compound  space group  functional  ΔEf [eV/atom]
Ni₂TbAs₂  Pnma, No. 62  r²SCAN  -0.88